Relaxed structures from a DFT study of interstitial W in BiSbTe3 (P2/m)

They can include metastable forms and reference structures, such as a clean host or a free molecule. Learned potentials proposed many of the starting structures, and made any amorphous part.

A periodic cell (Bi10Sb10Te30W, charge +5, atomic moments summing to 1.1 μB), relaxed in r2SCAN+rVV10 with forces of up to 0.13 eV/Å left:
51
Lattice="-7.5259 8.6777 0.0044 5.0161 4.3389 10.3884 2.5098 8.6777 -10.3928" pbc="T T T"
Te 2.479 8.637 -10.236
Bi -2.52 13.158 -8.362
Sb 1.2 10.897 -8.332
Te 0.08 8.686 -6.646
Te 0.02 13.015 -6.625
Te 3.693 10.887 -6.54
Te -3.764 15.229 -6.518
Te -1.271 6.571 -3.767
Te -1.159 10.86 -3.775
Te -1.2 15.168 -3.77
Te 2.39 8.645 -3.727
Te 2.472 13.032 -3.687
Te -5.199 12.905 -3.568
Sb 1.33 10.829 -2.05
Bi -2.525 17.264 -2.095
Sb 1.106 6.584 -2.015
Bi -2.466 8.814 -2.018
Bi -2.392 12.971 -2.016
Sb 1.295 15.154 -1.98
Bi 5.01 12.887 -1.947
Sb -6.299 10.935 -1.597
Te 0.013 17.415 -0.076
Te -3.782 6.52 0.037
Te 3.723 6.483 -0.028
Te -0.006 8.684 0.037
Te 3.771 10.852 0.046
Te 0.024 12.965 -0.047
Te 3.754 15.192 0.036
Te -0.036 4.398 0.124
Te -3.737 10.881 0.106
Sb -1.233 15.103 1.674
Bi 2.564 12.899 2.032
Bi 2.381 4.399 2.101
Sb -1.347 6.531 2.122
Bi 2.454 8.55 2.101
Sb -1.114 10.772 2.086
Sb 6.421 11.015 2.072
Bi -5.019 8.787 2.183
Te 5.195 8.472 3.639
Te -2.34 13.14 3.643
Te 1.072 15.186 3.692
Te -2.4 8.715 3.799
Te 1.258 10.792 3.846
Te 1.144 6.507 3.86
W -1.27 15.194 5.239
Te -3.777 10.821 6.604
Te -0.093 8.687 6.728
Te 3.926 6.518 6.768
Te -0.193 13.23 6.816
Bi 2.441 8.808 8.444
Sb -1.421 10.698 8.394

A periodic cell (Bi10Sb10Te30W, charge +5, atomic moments summing to 1 μB), relaxed in r2SCAN+rVV10 with forces of up to 0.16 eV/Å left:
51
Lattice="-7.5259 8.6777 0.0044 5.0161 4.3389 10.3884 2.5098 8.6777 -10.3928" pbc="T T T"
Te 2.456 8.764 -10.29
Sb 1.128 10.823 -8.292
Bi -2.531 13.106 -8.204
Te -0.005 8.646 -6.629
Te 0.101 13.036 -6.621
Te 3.618 10.829 -6.527
Te -3.854 15.214 -6.54
Te -1.181 6.509 -3.766
Te -1.219 10.814 -3.768
Te -1.276 15.147 -3.804
Te 2.452 8.674 -3.686
Te -5.143 12.992 -3.736
Te 2.393 13.033 -3.671
Sb -6.393 10.839 -2.085
Bi -2.558 12.902 -2.086
Sb 1.299 6.475 -2.048
Bi -2.42 8.639 -1.995
Sb 1.27 10.805 -1.997
Sb 1.076 15.051 -2.041
Bi 4.923 13.138 -1.938
Bi -2.546 17.202 -1.942
Te 0.013 8.641 -0.053
Te 0.003 13.064 -0.068
Te -3.807 10.83 -0.03
Te 3.741 10.839 0.033
Te 3.713 15.166 0.041
Te -0.019 4.308 0.058
Te -3.747 6.538 0.097
Te 3.748 6.498 0.053
Te -0.042 17.288 0.149
Sb -1.223 10.795 1.682
Sb -1.113 6.351 1.999
Bi 2.531 8.548 2.027
Sb 6.18 10.876 2.037
Bi 2.459 13.123 2.033
Sb -1.12 15.354 2.031
Bi 2.439 4.188 2.131
Bi -5.196 8.731 2.114
Te -2.403 8.727 3.677
Te 5.079 8.683 3.723
Te 1.052 10.804 3.735
Te -2.366 12.836 3.723
Te 1.232 6.426 3.816
Te 1.228 15.217 3.855
W -1.418 10.747 5.111
Te 3.737 6.546 6.616
Te -0.209 8.919 6.839
Te -3.607 10.831 6.788
Te -0.195 12.867 6.809
Bi 2.558 8.79 8.389
Sb -1.265 10.934 8.775

A periodic cell (Bi20Sb20Te60W, charge +5, atomic moments summing to 1.1 μB), relaxed in r2SCAN+rVV10:
101
Lattice="10.0357 4.3389 -10.3972 -2.5098 13.0166 10.3928 12.5419 4.3389 10.384" pbc="T T T"
Te 7.612 4.328 -6.664
Te 11.257 6.544 -6.639
Te 9.978 4.327 -3.752
Te 6.341 6.524 -3.821
Te 13.847 6.47 -3.746
Te 10.011 8.703 -3.714
Bi 5.04 4.345 -2.107
Sb 8.777 6.52 -2.082
Sb 8.798 10.887 -2.08
Bi 12.532 8.565 -1.973
Sb 16.199 6.386 -1.931
Te 7.56 4.303 -0.099
Te 3.749 6.511 -0.088
Te 7.551 8.692 -0.096
Te 3.775 2.205 -0.007
Te 11.279 6.504 -0.031
Te 11.298 10.85 0.02
Te 7.53 13.002 0.033
Te 15.027 8.661 0.085
Te 18.828 10.844 0.078
Te 15.018 13.051 0.088
Sb 6.309 6.521 1.595
Sb 6.379 10.97 1.918
Bi 10.035 4.206 1.978
Bi 2.457 4.416 2.008
Bi 2.416 8.644 2.007
Bi 10.045 8.789 1.963
Bi 10.053 13.067 2.048
Sb 6.281 15.214 1.997
Sb 13.779 6.467 2.069
Bi 17.54 8.647 2.107
Sb 13.799 10.835 2.07
Sb 21.341 10.851 2.067
Bi 17.537 13.009 2.097
Sb 13.796 15.194 2.097
Bi 10.045 17.413 2.051
Te 5.161 4.474 3.624
Te 8.567 6.502 3.644
Te 5.177 8.481 3.602
Te 12.566 8.652 3.703
Te 8.73 10.884 3.735
Te 5.11 13.002 3.665
Te 12.598 13.027 3.742
Te 20.142 13.012 3.716
Te 8.724 15.222 3.744
Te 12.61 17.408 3.702
Te 16.229 6.449 3.772
Te 1.155 6.504 3.752
Te 16.234 10.831 3.811
Te 16.231 15.194 3.796
W 6.268 6.508 5.195
Te 11.388 6.51 6.635
Te 11.321 10.811 6.631
Te 3.807 10.885 6.645
Te 11.343 15.148 6.639
Te 3.837 15.177 6.585
Te 18.889 15.243 6.602
Te 3.973 6.514 6.743
Te -0.033 8.723 6.695
Te 14.978 8.682 6.658
Te 7.458 12.961 6.68
Te 14.965 13.026 6.654
Te 14.958 17.369 6.717
Te 7.367 4.535 6.784
Te 7.383 8.541 6.762
Sb 13.779 10.843 8.307
Bi 10.023 12.958 8.333
Bi 17.579 13.047 8.267
Sb 6.271 15.174 8.283
Bi 10.014 17.304 8.334
Bi 10.127 4.372 8.381
Sb 13.828 6.53 8.394
Bi 10.088 8.6 8.38
Bi 2.506 8.808 8.41
Sb -1.265 10.91 8.358
Sb 6.175 10.88 8.424
Bi 2.492 13.081 8.369
Sb 13.786 15.157 8.385
Bi 17.531 17.36 8.38
Sb 6.236 6.492 8.792
Te 12.537 17.369 10.35
Te 12.53 4.346 10.369
Te 12.542 8.676 10.385
Te 8.767 10.81 10.394
Te 1.261 10.869 10.365
Te 5.016 13.015 10.39
Te 12.554 13.008 10.402
Te 8.77 15.163 10.416
Te 16.31 15.163 10.376
Te 16.298 19.547 10.39
Sb 3.857 15.147 12.35
Sb 11.256 10.824 12.376
Bi 7.541 12.95 12.411
Sb 11.297 15.122 12.42
Bi 15.079 17.35 12.387
Te 10.103 13.003 14.089
Te 6.223 15.145 14.134
Te 13.75 15.163 14.127
Te 10.064 17.308 14.084
Te 8.823 15.209 17.037
Te 12.472 17.367 17.074

A periodic cell (Bi10Sb10Te30W, charge +3, atomic moments summing to 2.5 μB), relaxed in r2SCAN+rVV10 with forces of up to 0.14 eV/Å left:
51
Lattice="-7.5259 8.6777 0.0044 5.0161 4.3389 10.3884 2.5098 8.6777 -10.3928" pbc="T T T"
Te 2.487 8.642 -10.28
Bi -2.53 13.14 -8.351
Sb 1.213 10.89 -8.345
Te 0.088 8.673 -6.668
Te 3.709 10.885 -6.564
Te 0.04 13.011 -6.641
Te -3.778 15.248 -6.547
Te -1.169 10.85 -3.76
Te -1.213 15.164 -3.751
Te -1.265 6.566 -3.731
Te 2.384 8.662 -3.686
Te 2.455 13.031 -3.671
Te -5.169 12.969 -3.596
Bi -2.542 17.265 -2.059
Sb 1.113 6.576 -1.971
Bi -2.478 8.794 -2.004
Sb 1.295 10.864 -1.987
Bi 5.02 12.907 -1.955
Bi -2.411 12.974 -1.998
Sb 1.285 15.16 -1.971
Sb -6.291 10.876 -1.752
Te -3.771 6.512 0.047
Te 3.74 6.487 -0.005
Te -0.006 8.685 0.042
Te 3.758 10.856 0.042
Te 0.018 12.977 -0.032
Te 3.755 15.191 0.038
Te 0.007 17.408 -0.037
Te -0.027 4.386 0.109
Te -3.758 10.881 0.081
Sb -1.246 15.164 1.802
Sb -1.129 10.783 2.045
Sb 6.423 11.001 2.026
Bi 2.541 12.919 2.029
Bi 2.4 4.396 2.084
Sb -1.309 6.501 2.065
Bi 2.469 8.572 2.095
Bi -4.999 8.784 2.14
Te 5.156 8.546 3.666
Te -2.359 13.103 3.67
Te 1.136 15.197 3.75
Te 1.154 6.514 3.843
Te -2.402 8.7 3.762
Te 1.251 10.799 3.807
W -1.264 15.193 5.261
Te -3.765 10.805 6.632
Te 3.84 6.51 6.707
Te -0.098 8.698 6.747
Te -0.144 13.132 6.792
Bi 2.462 8.786 8.447
Sb -1.423 10.708 8.44

A periodic cell (Bi20Sb20Te60W, charge +4, atomic moments summing to 1.8 μB), relaxed in r2SCAN+rVV10:
101
Lattice="10.0357 4.3389 -10.3972 -2.5098 13.0166 10.3928 12.5419 4.3389 10.384" pbc="T T T"
Te 7.609 4.335 -6.663
Te 11.259 6.546 -6.633
Te 9.985 4.324 -3.753
Te 6.343 6.518 -3.826
Te 13.853 6.468 -3.747
Te 10.013 8.687 -3.715
Bi 5.037 4.349 -2.112
Sb 8.777 6.517 -2.078
Sb 8.807 10.885 -2.08
Bi 12.54 8.562 -1.967
Sb 16.203 6.387 -1.917
Te 7.557 4.302 -0.103
Te 3.745 6.51 -0.09
Te 7.554 8.708 -0.106
Te 3.778 2.203 -0.011
Te 11.278 6.501 -0.029
Te 11.303 10.853 0.017
Te 7.531 13.004 0.03
Te 15.028 8.646 0.093
Te 18.835 10.845 0.076
Te 15.023 13.052 0.09
Sb 6.305 6.542 1.601
Sb 6.379 10.969 1.903
Bi 10.028 4.212 1.992
Bi 2.447 4.418 2.011
Bi 2.43 8.647 2.004
Bi 10.04 8.792 1.956
Bi 10.051 13.06 2.044
Sb 6.285 15.215 1.993
Sb 13.774 6.469 2.068
Bi 17.544 8.644 2.105
Sb 13.803 10.837 2.064
Sb 21.341 10.845 2.069
Bi 17.544 13.005 2.1
Sb 13.805 15.179 2.087
Bi 10.045 17.404 2.052
Te 5.159 4.504 3.606
Te 5.173 8.503 3.607
Te 8.576 6.511 3.651
Te 12.566 8.667 3.702
Te 8.728 10.886 3.735
Te 5.111 13.016 3.658
Te 12.598 13.029 3.741
Te 20.15 13.028 3.724
Te 8.725 15.223 3.748
Te 12.621 17.415 3.698
Te 1.15 6.519 3.754
Te 16.231 6.457 3.774
Te 16.237 10.837 3.813
Te 16.235 15.198 3.805
W 6.269 6.509 5.194
Te 11.396 6.498 6.629
Te 14.973 8.666 6.647
Te 11.323 10.808 6.62
Te 3.813 10.88 6.63
Te 11.346 15.149 6.633
Te 3.837 15.174 6.575
Te 18.893 15.235 6.597
Te 3.966 6.504 6.733
Te -0.027 8.714 6.682
Te 7.451 12.955 6.682
Te 14.973 13.02 6.651
Te 14.963 17.356 6.721
Te 7.373 4.513 6.776
Te 7.388 8.513 6.777
Sb 13.782 10.849 8.304
Bi 10.027 12.967 8.328
Bi 17.579 13.049 8.267
Sb 6.267 15.191 8.293
Bi 10.021 17.311 8.337
Bi 10.118 4.37 8.381
Sb 13.831 6.528 8.393
Bi 10.103 8.6 8.376
Bi 2.516 8.802 8.394
Sb -1.258 10.909 8.351
Sb 6.171 10.885 8.415
Bi 2.502 13.086 8.364
Sb 13.787 15.158 8.387
Bi 17.543 17.369 8.379
Sb 6.243 6.472 8.784
Te 12.54 4.347 10.363
Te 12.544 8.677 10.384
Te 8.767 10.813 10.394
Te 1.263 10.866 10.361
Te 5.018 13.017 10.389
Te 12.547 13.008 10.405
Te 8.774 15.166 10.416
Te 16.314 15.167 10.368
Te 12.542 17.368 10.351
Te 16.301 19.545 10.394
Sb 11.256 10.827 12.373
Bi 7.535 12.947 12.414
Sb 3.865 15.144 12.357
Sb 11.294 15.123 12.424
Bi 15.073 17.342 12.385
Te 10.101 13.011 14.096
Te 6.221 15.15 14.146
Te 13.753 15.171 14.129
Te 10.063 17.318 14.095
Te 8.826 15.203 17.03
Te 12.478 17.36 17.064

A periodic cell (Bi20Sb20Te60W, charge +2, atomic moments summing to 1.7 μB), relaxed in r2SCAN+rVV10:
101
Lattice="10.0357 4.3389 -10.3972 -2.5098 13.0166 10.3928 12.5419 4.3389 10.384" pbc="T T T"
Te 7.53 4.263 -6.665
Te 11.193 6.481 -6.652
Te 6.343 6.473 -3.787
Te 13.861 6.498 -3.813
Te 9.955 4.326 -3.749
Te 9.948 8.662 -3.731
Sb 16.274 6.512 -2.069
Bi 12.547 8.671 -2.076
Bi 5.082 4.334 -2.021
Sb 8.786 6.51 -2.024
Sb 8.752 10.839 -2.042
Te 15.057 8.641 -0.075
Te 11.259 10.829 -0.051
Te 3.739 2.151 -0.01
Te 7.511 4.321 -0.048
Te 3.762 6.479 -0.013
Te 11.277 6.51 -0.04
Te 7.526 8.652 -0.019
Te 18.777 10.824 -0.026
Te 7.523 12.992 0.018
Te 11.274 15.148 -0.004
Sb 13.792 10.85 1.747
Sb 13.87 6.393 1.93
Sb 6.226 6.487 1.935
Sb 6.226 10.797 1.94
Sb 13.878 15.286 1.899
Bi 2.469 4.298 2.038
Bi 17.534 8.548 2.042
Bi 2.475 8.628 2.015
Sb 21.306 10.858 1.955
Bi 9.952 12.963 2.028
Bi 17.525 13.093 1.976
Bi 10.025 17.334 2.012
Bi 10.04 4.37 2.053
Bi 9.989 8.703 2.059
Sb 6.229 15.129 2.081
Te 5.064 4.34 3.676
Te 16.235 6.404 3.725
Te 8.717 6.511 3.743
Te 5.057 8.647 3.658
Te 12.686 8.829 3.684
Te 8.616 10.824 3.732
Te 16.089 10.841 3.738
Te 12.673 12.851 3.683
Te 5.053 12.961 3.689
Te 20.093 13.01 3.662
Te 16.267 15.266 3.692
Te 12.617 17.353 3.656
Te 1.164 6.483 3.753
Te 8.707 15.161 3.758
W 13.775 10.881 5.455
Te 11.178 10.803 6.492
Te 15.084 13.143 6.451
Te 7.439 4.317 6.65
Te 3.806 6.5 6.591
Te 11.322 6.454 6.634
Te 14.986 8.587 6.59
Te 3.803 10.839 6.602
Te 3.789 15.152 6.617
Te 11.329 15.17 6.581
Te 18.861 15.155 6.625
Te -0.093 8.655 6.671
Te 7.453 8.651 6.68
Te 7.455 13.013 6.668
Te 14.97 17.32 6.68
Sb 13.74 10.712 8.192
Bi 9.996 4.293 8.332
Sb 6.225 6.49 8.347
Bi 2.498 8.674 8.319
Sb 6.246 10.833 8.325
Bi 17.583 12.934 8.343
Sb 13.734 15.123 8.323
Sb 6.254 15.208 8.302
Bi 17.546 17.31 8.324
Bi 10.024 17.382 8.325
Bi 10.002 8.557 8.402
Sb -1.28 10.8 8.386
Bi 2.476 12.994 8.36
Bi 10.037 13.076 8.355
Sb 13.667 6.365 8.476
Te 5.015 8.69 10.319
Te 16.267 15.132 10.335
Te 8.772 15.197 10.311
Te 12.482 8.587 10.433
Te 8.756 10.821 10.384
Te 4.988 12.985 10.406
Te 12.514 13.002 10.367
Te 12.518 17.345 10.376
Te 16.282 19.511 10.416
Sb 11.309 15.098 12.325
Sb 11.274 10.815 12.385
Bi 7.535 13.057 12.378
Sb 3.752 15.206 12.379
Bi 15.04 17.258 12.375
Te 10.092 13.002 14.062
Te 13.702 15.139 14.115
Te 6.202 15.204 14.119
Te 10.108 17.353 14.051
Te 8.828 15.149 17.018
Te 12.43 17.311 17.101
Te 10.008 17.341 20.746

A periodic cell (Bi20Sb20Te60W), relaxed in r2SCAN+rVV10:
101
Lattice="10.0357 4.3389 -10.3972 -2.5098 13.0166 10.3928 12.5419 4.3389 10.384" pbc="T T T"
Te 10.017 4.358 -10.359
Te 7.583 4.33 -6.7
Te 11.211 6.498 -6.63
Te 6.325 6.471 -3.76
Te 13.871 6.5 -3.761
Te 9.985 4.314 -3.699
Te 9.947 8.655 -3.698
Bi 5.015 4.325 -2.018
Sb 8.772 6.462 -2.019
Sb 16.302 6.464 -1.968
Bi 12.546 8.675 -2.045
Sb 8.693 10.748 -1.972
Te 7.551 8.707 -0.061
Te 3.753 2.143 -0.004
Te 7.524 4.34 0
Te 3.753 6.478 0.041
Te 11.295 6.508 -0.013
Te 15.061 8.675 -0.029
Te 11.289 10.868 -0.048
Te 7.515 12.994 0.026
Bi 2.498 4.322 2.032
Sb 6.263 6.477 2.045
Sb 13.853 6.534 1.978
Bi 10.049 8.688 2.005
Bi 17.561 8.655 1.992
Sb 13.81 10.845 1.955
Sb 21.341 10.804 2.002
Sb 6.307 10.871 2.006
Bi 10.036 13.014 2.017
Bi 17.558 13.021 2.016
Sb 6.293 15.19 1.982
Sb 13.803 15.172 1.98
Bi 10.018 17.347 2.022
Bi 10.002 4.342 2.054
Bi 2.487 8.678 2.095
Te 5.085 4.339 3.7
Te 5.105 8.672 3.692
Te 12.627 8.7 3.661
Te 16.239 10.832 3.711
Te 5.1 13.023 3.688
Te 12.623 13.013 3.672
Te 20.128 13.017 3.67
Te 8.716 15.177 3.748
Te 16.243 15.176 3.731
Te 12.619 17.354 3.677
Te 1.208 6.51 3.797
Te 8.726 6.545 3.754
Te 16.252 6.514 3.752
Te 8.735 10.852 3.75
Te 3.82 6.507 6.601
Te 11.309 6.617 6.647
Te -0.151 8.86 6.607
Te 3.969 10.855 6.647
Te 18.829 15.081 6.649
Te 3.811 15.184 6.621
Te 11.361 15.188 6.641
Te 7.483 4.36 6.661
Te 7.467 8.703 6.698
Te 14.957 8.707 6.72
Te 11.356 10.893 6.659
Te 7.492 13.024 6.73
Te 14.971 13.02 6.7
Te 14.997 17.333 6.695
Bi 10.047 4.388 8.31
Sb 6.27 6.494 8.341
Bi 2.556 8.721 8.293
Bi 2.557 13.003 8.292
Bi 17.583 17.291 8.342
Sb 13.706 6.635 8.415
Bi 10.008 8.74 8.378
Sb 6.315 10.856 8.435
Sb 13.759 10.919 8.439
Bi 10.058 13.044 8.393
Bi 17.534 12.956 8.376
Sb 6.296 15.186 8.444
Sb 13.791 15.189 8.398
Bi 10.058 17.364 8.36
Sb -1.251 10.857 8.518
Te 8.79 6.486 10.33
Te 4.994 8.679 10.34
Te 16.329 19.521 10.347
Te 12.565 8.647 10.352
Te 1.273 10.847 10.402
Te 4.979 13.025 10.363
Te 12.553 13.049 10.443
Te 8.721 15.203 10.397
Te 16.331 15.204 10.352
Te 12.575 17.4 10.374
Te 8.826 10.889 10.463
Sb 11.309 10.879 12.438
Sb 3.761 15.165 12.359
Bi 15.049 17.347 12.442
Bi 7.529 13.044 12.457
Sb 11.243 15.275 12.529
Te 6.194 15.201 14.163
Te 10.019 12.863 14.327
Te 10.024 17.521 14.25
Te 14.018 15.19 14.407
W 11.34 15.172 15.124
Te 9.025 15.179 16.932
Te 12.379 17.162 16.983

A periodic cell (Bi20Sb20Te60W, charge +6), relaxed in r2SCAN+rVV10:
101
Lattice="10.0357 4.3389 -10.3972 -2.5098 13.0166 10.3928 12.5419 4.3389 10.384" pbc="T T T"
Te 10.038 4.373 -10.347
Te 7.591 4.322 -6.642
Te 11.203 6.496 -6.57
Te 6.314 6.513 -3.777
Te 13.861 6.547 -3.806
Te 9.961 4.358 -3.73
Te 9.951 8.703 -3.697
Bi 4.988 4.367 -2.108
Sb 16.306 6.542 -2.097
Bi 12.541 8.749 -2.104
Sb 8.749 6.541 -2.035
Sb 8.746 10.848 -1.959
Te 7.488 4.355 -0.043
Te 3.727 6.481 0
Te 11.269 6.536 -0.043
Te 7.51 8.677 0.006
Te 11.299 10.869 0
Te 7.532 13.024 0.031
Te 3.771 2.177 0.076
Te 15.032 8.687 0.057
Bi 9.94 4.482 1.768
Sb 13.902 6.79 1.888
Sb 6.254 6.527 1.966
Bi 10.012 8.717 2.022
Sb 6.271 10.826 2.044
Sb 13.796 10.943 1.999
Sb 6.256 15.164 2.025
Bi 2.496 4.327 2.115
Bi 2.471 8.578 2.117
Bi 17.574 8.719 2.094
Sb 21.338 10.772 2.067
Bi 10.011 13.009 2.073
Sb 13.84 15.214 2.148
Bi 9.949 17.318 2.127
Bi 17.496 13.065 2.159
Te 5.097 4.326 3.685
Te 8.703 6.507 3.689
Te 5.075 8.668 3.71
Te 12.613 8.743 3.669
Te 5.073 13.013 3.722
Te 12.601 13.047 3.74
Te 20.125 13.003 3.717
Te 12.593 17.39 3.708
Te 1.129 6.462 3.815
Te 16.223 6.557 3.753
Te 8.702 10.847 3.774
Te 16.216 10.88 3.798
Te 8.675 15.156 3.806
Te 16.251 15.284 3.795
Te 11.304 6.478 6.642
Te 3.829 6.551 6.599
Te 14.958 8.657 6.635
Te 11.345 10.843 6.568
Te 3.813 10.854 6.602
Te 3.817 15.213 6.579
Te 11.332 15.185 6.585
Te 7.459 4.37 6.731
Te 7.471 8.689 6.656
Te 7.446 13.014 6.656
Te 14.986 13.007 6.674
Te 18.846 15.182 6.696
Te 14.976 17.351 6.719
Te -0.074 8.702 6.773
Sb 13.713 6.405 8.237
Bi 2.546 13.041 8.247
Bi 10.058 8.722 8.283
Sb 13.822 10.841 8.267
Bi 10.03 13.029 8.295
Sb 6.266 15.215 8.318
Sb 13.731 15.159 8.348
Bi 10.043 17.391 8.275
Sb 6.239 6.663 8.357
Bi 2.548 8.674 8.392
Sb 6.233 10.904 8.352
Bi 17.562 12.972 8.389
Bi 9.857 4.509 8.629
Bi 17.429 17.143 8.56
Sb -1.019 10.77 8.664
Te 4.99 13 10.349
Te 8.782 15.192 10.315
Te 8.717 6.607 10.44
Te 5.023 8.695 10.389
Te 8.75 10.833 10.376
Te 1.31 10.868 10.422
Te 12.555 13.026 10.36
Te 16.237 15.116 10.435
Te 12.55 17.335 10.37
Te 16.269 19.545 10.42
Te 12.521 8.701 10.475
Sb 11.486 15.192 12.049
Bi 7.473 12.98 12.146
Sb 3.524 15.2 12.222
Sb 11.357 10.587 12.286
Bi 15.042 17.366 12.478
Te 13.711 15.176 14.094
Te 10.012 17.222 14.142
Te 10.009 13.143 14.191
Te 6.279 15.21 14.264
W 8.73 15.191 14.939
Te 12.455 17.324 17.079
Te 8.832 15.2 17.434

A periodic cell (Bi20Sb20Te60W, charge +1, atomic moments summing to 0.9 μB), relaxed in r2SCAN+rVV10:
101
Lattice="10.0357 4.3389 -10.3972 -2.5098 13.0166 10.3928 12.5419 4.3389 10.384" pbc="T T T"
Te 10.018 4.357 -10.358
Te 7.587 4.332 -6.696
Te 11.202 6.485 -6.614
Te 6.329 6.462 -3.755
Te 13.874 6.508 -3.774
Te 9.982 4.306 -3.694
Te 9.942 8.649 -3.692
Bi 5.007 4.299 -2.053
Sb 8.775 6.458 -2.013
Sb 16.315 6.482 -2
Bi 12.544 8.673 -2.044
Sb 8.688 10.729 -1.948
Te 3.761 2.143 0.015
Te 7.525 4.337 0.023
Te 11.299 6.503 -0.01
Te 7.546 8.694 -0.047
Te 15.068 8.678 -0.03
Te 11.29 10.864 -0.039
Te 7.512 12.982 0.038
Te 11.304 15.18 0.009
Te 3.75 6.463 0.062
Sb 13.877 6.573 1.939
Bi 2.494 4.296 2.049
Bi 9.959 4.323 2.024
Bi 2.499 8.602 2.044
Bi 10.049 8.679 2.006
Bi 17.569 8.675 1.997
Sb 13.81 10.85 1.956
Sb 21.337 10.816 2.011
Sb 6.293 10.857 2.018
Bi 10.031 12.999 2.036
Bi 17.552 13.02 2.014
Sb 6.294 15.186 1.995
Sb 13.81 15.165 2
Bi 10.013 17.338 2.034
Sb 6.264 6.47 2.069
Te 5.082 4.33 3.721
Te 16.259 6.527 3.736
Te 5.085 8.665 3.703
Te 12.634 8.695 3.656
Te 16.237 10.838 3.715
Te 5.086 13.023 3.686
Te 12.622 13.006 3.683
Te 20.126 13.023 3.662
Te 16.242 15.175 3.729
Te 12.613 17.344 3.694
Te 1.189 6.501 3.79
Te 8.731 6.536 3.757
Te 8.728 10.841 3.759
Te 8.712 15.17 3.759
Te 7.507 4.402 6.624
Te 3.821 6.506 6.602
Te 11.339 6.608 6.641
Te -0.156 8.841 6.643
Te 3.929 10.855 6.639
Te 11.366 10.889 6.648
Te 3.836 15.167 6.647
Te 11.363 15.192 6.625
Te 7.471 8.714 6.69
Te 14.964 8.682 6.713
Te 7.48 13.026 6.726
Te 14.978 13.015 6.691
Te 18.827 15.061 6.666
Te 15.012 17.333 6.68
Bi 10.046 4.411 8.296
Sb 6.28 6.51 8.318
Bi 2.555 8.711 8.303
Bi 2.554 12.976 8.328
Bi 10.064 17.372 8.343
Sb 13.702 6.621 8.437
Bi 10.018 8.745 8.377
Sb 6.305 10.86 8.43
Sb 13.759 10.92 8.429
Bi 17.532 12.946 8.383
Bi 10.057 13.046 8.373
Sb 13.796 15.199 8.37
Bi 17.582 17.271 8.359
Sb 6.305 15.181 8.451
Sb -1.253 10.844 8.569
Te 8.794 6.496 10.327
Te 4.993 8.678 10.342
Te 12.607 17.451 10.312
Te 16.331 19.53 10.346
Te 12.558 8.657 10.363
Te 8.805 10.885 10.431
Te 4.998 13.021 10.388
Te 12.553 13.035 10.415
Te 8.787 15.199 10.425
Te 16.322 15.193 10.357
Sb 11.3 10.91 12.436
Sb 3.75 15.15 12.385
Bi 15.063 17.406 12.387
Bi 7.54 13.056 12.457
Sb 11.369 15.357 12.538
Te 6.192 15.192 14.169
Te 10.044 17.465 14.188
Te 13.935 15.183 14.282
Te 9.995 12.833 14.379
W 11.306 15.153 15.202
Te 9.005 15.172 16.965
Te 12.385 17.169 17.033

A periodic cell (Bi20Sb20Te60W, charge +3, atomic moments summing to 2.5 μB), relaxed in r2SCAN+rVV10:
101
Lattice="10.0357 4.3389 -10.3972 -2.5098 13.0166 10.3928 12.5419 4.3389 10.384" pbc="T T T"
Te 10.006 4.378 -10.31
Te 7.584 4.358 -6.65
Te 11.211 6.52 -6.59
Te 13.866 6.552 -3.771
Te 9.954 4.344 -3.714
Te 6.319 6.484 -3.747
Te 9.939 8.68 -3.657
Bi 4.992 4.305 -2.057
Sb 16.322 6.548 -2.057
Sb 8.76 6.49 -1.994
Bi 12.521 8.697 -2.006
Sb 8.671 10.744 -1.897
Te 3.744 2.146 0.013
Te 7.516 4.343 0.03
Te 3.752 6.496 0.041
Te 11.287 6.505 0
Te 7.521 8.694 -0.019
Te 15.049 8.677 0.035
Te 11.28 10.87 0.015
Te 7.503 12.997 0.081
Te 11.3 15.188 0.068
Sb 13.898 6.629 1.908
Bi 2.502 4.286 2.032
Bi 9.941 4.319 2.011
Bi 2.48 8.578 2.009
Bi 10.045 8.677 2.023
Bi 17.569 8.724 2.048
Sb 13.805 10.879 2.01
Sb 6.262 6.464 2.065
Sb 6.25 10.826 2.079
Sb 21.328 10.845 2.064
Bi 10.015 12.997 2.1
Bi 17.565 13.066 2.061
Sb 6.278 15.187 2.066
Sb 13.807 15.187 2.059
Bi 10.015 17.349 2.087
Te 5.071 4.336 3.721
Te 16.251 6.558 3.742
Te 5.043 8.66 3.722
Te 12.629 8.696 3.673
Te 5.047 13.022 3.717
Te 12.615 13.027 3.731
Te 20.14 13.074 3.698
Te 12.614 17.364 3.726
Te 1.195 6.491 3.774
Te 8.723 6.506 3.766
Te 8.703 10.821 3.792
Te 16.246 10.888 3.76
Te 8.71 15.186 3.813
Te 16.26 15.227 3.76
Te 3.804 6.526 6.647
Te 11.337 6.549 6.634
Te 3.862 10.844 6.639
Te 11.352 10.858 6.607
Te 3.793 15.16 6.637
Te 11.348 15.204 6.598
Te 7.489 4.367 6.692
Te 14.959 8.644 6.698
Te 7.455 8.693 6.69
Te 7.445 13.021 6.682
Te 14.983 13.017 6.67
Te 18.858 15.146 6.657
Te 15.013 17.366 6.694
Te -0.139 8.808 6.763
Bi 10.038 13.043 8.319
Sb 13.787 15.201 8.343
Bi 10.04 17.394 8.307
Bi 10.053 4.46 8.39
Sb 6.266 6.575 8.354
Sb 13.695 6.559 8.435
Bi 2.578 8.716 8.385
Bi 10.024 8.748 8.371
Sb 6.288 10.877 8.42
Sb 13.774 10.875 8.35
Bi 2.539 12.946 8.365
Bi 17.541 12.984 8.356
Sb 6.243 15.198 8.351
Bi 17.558 17.256 8.424
Sb -1.286 10.816 8.694
Te 12.56 12.996 10.334
Te 8.757 15.203 10.344
Te 12.549 17.387 10.344
Te 8.778 6.532 10.364
Te 5.012 8.689 10.374
Te 12.535 8.685 10.392
Te 8.787 10.885 10.393
Te 5.005 13.024 10.397
Te 16.291 15.19 10.379
Te 16.313 19.54 10.409
Sb 11.302 15.251 12.146
Sb 11.369 10.85 12.385
Bi 7.458 13.098 12.401
Sb 3.73 15.174 12.39
Bi 15.051 17.475 12.358
Te 10.147 17.259 14.047
Te 10.106 13.095 14.086
Te 13.673 15.202 14.101
Te 6.162 15.203 14.156
W 11.288 15.181 15.553
Te 8.931 15.185 17.094
Te 12.417 17.25 17.123
